DFT results

At the MACE-MPA-0 (machine-learned potential) level, ordered LiTa₀.₅Nb₀.₅O₂ in No. 164 (2 + 2 superlattice) shows an energy of formation of -2.4 eV per atom.
At the DFT (PBEsol) level, Y2NiRh in Pmmn (2 + 2 superlattice) shows an energy of formation of -0.5 eV per atom.
According to DFT-LDA, CuAgC4N6 in C2/m (1 + 1 superlattice) (remark: doubtful: it includes the strain energy of another functional's geometry) has an energy of formation of 0.3 eV per atom.
At the RPA@PBEsol level, CrFeGe₂ in No. 225 (remark: doubtful: it includes the strain energy of another functional's geometry) shows an energy of formation of 0.2 eV per atom.
At the r2SCAN meta-GGA level, ZrMnZn₃Hg in No. 160 (remark: doubtful) shows an energy of formation of -0.1 eV per atom.
At the DFT-LDA level, Y₂H₂ClI₃ in No. 156 shows an energy of formation of -1.7 eV per atom.
According to r2SCAN meta-GGA, La₂AuZnGe₂ in No. 187 has an energy of formation of -0.9 eV per atom.
At the HSE06 hybrid DFT level, ordered Ba₀.₅Sr₀.₅MgO₄ in No. 5 (2 + 2 superlattice) shows an energy of formation of -1.7 eV per atom.
According to MACE-MPA-0 (machine-learned potential), HfZrB in P2/m (1 + 1 superlattice) has an energy of formation of -0.5 eV per atom.
According to r2SCAN meta-GGA, Cs₂MnCdBr₆ in No. 187 (2 + 2 superlattice) (remark: not the ground state) has an energy of formation of -1.7 eV per atom.
At the PET-OMAD-S (machine-learned potential) level, A15 Nb₃Te shows an energy of formation of -0.2 eV per atom.
According to MACE-MPA-0 (machine-learned potential), FePdNi₂ in No. 123 has an energy of formation of -0.1 eV per atom.
According to DFT (PBEsol), CoNiIr₄Si₄ in No. 164 (2 + 2 superlattice) has an energy of formation of -0.6 eV per atom.
According to HSE06 hybrid DFT, LaRhBN in No. 129 (remark: doubtful: it includes the strain energy of another functional's geometry) has an energy of formation of -1.3 eV per atom.
At the LAK level, Hg₄SrBi₂ in No. 166 (remark: doubtful: it includes the strain energy of another functional's geometry) shows an energy of formation of 0.0 eV per atom.
According to r2SCAN meta-GGA, In₈BiSb in No. 164 (1 + 1 superlattice) has an energy of formation of 0.1 eV per atom.